Simulation summary

Crystal	Space group	System	Functional	Remark	Result
Sr2PdCuAs2	P-6m2, No. 187	-	PET-MAD-S 1.6 (machine-learned potential)	-	enthalpy of formation -1.0 eV per atom
NOF	P212121	-	r2SCAN+D3(BJ)	doubtful: it relaxed to a cell whose proportions differ from the given one's by over 8%; without LO-TO splitting	highest optical phonon frequency at Γ 2051 cm-1
CrRh2Sn	I4/mmm, No. 139	-	PBEsol+SOC	-	density of electronic states g(E) within roughly 0.4 eV on either side of the Fermi level 0.632 states/eV per atom; largest atomic spin magnetic moment 2.768 μ_B; maximum absolute local orbital moment 0.001 μ_B
Ca3Li2Zn2P4	P-3m1, No. 164	-	mBEEF	-	me* 0.21 m_0
BaLa2O2	I4/mmm	on the lattice of BaY2O2	DFT-HSE06	-	lowest Γ-point phonon frequency excluding acoustic modes (imaginary reported as negative) -28.01 cm-1
TiIr4Pt	F-43m, No. 216	-	DFT-r2SCAN	-	lowest Γ-point phonon frequency excluding acoustic modes (imaginary reported as negative) -109.7 cm-1
MoPt3	I4/mmm, No. 139	-	r2SCAN+SOC	-	density of electronic states g(E) within roughly 0.2 eV on either side of the Fermi level 0.747 states/eV per atom
Mo3S4SeTe	Cm, No. 8	at 6 GPa	r2SCAN+D3(BJ)	-	lowest Γ-point phonon frequency excluding acoustic modes (imaginary reported as negative) 101.7 cm-1